PBEsol ΔSCF on r2SCAN+rVV10 geometries gives a C atom (in a molecule with no bond to the surface; bonded to H, O and C) of intact adsorbed butanal on (101) face of alpha-cristobalite SiO2 with 2.4 O-bound trimethylsilyl groups and 2.4 OH groups per square nanometre (0.61 nm⁻² coverage) (remark: its lab check passed, but had no case like this; one of several forms of this termination; at best metastable, as a reacted form is lower; less sure, as electrons probably drifted into a level that the hole pulls down) a BE(C 1s) relative to E_vac of the surface prior to adsorption (single-line experimental calibration) of 292.65 eV.